Simulation summary

compound & symmetry & functional & result \\
\hline
As$_3$Cd$_2$I & C2/c & r2SCAN & theoretical density 5.86 g/cm³; formation energy with respect to competing phases -11 meV per atom; cohesive energy per atom 2.31 eV per atom \\
BaIPSr & R3m & r2SCAN & theoretical density 4.21 g/cm³; formation energy with respect to competing phases 6 meV per atom; cohesive energy per atom 3.81 eV per atom \\
Ir$_5$NiSi$_2$ & Fmm2 & r2SCAN & theoretical density 16.78 g/cm³; cohesive energy per atom 6.57 eV per atom; D(E$_F$) 0.52 per eV per atom \\
AgGeSr & P$\bar{6}$m2 & r2SCAN & theoretical density 5.95 g/cm³; cohesive energy per atom 3.32 eV per atom; D(E$_F$) 0.40 per eV per atom \\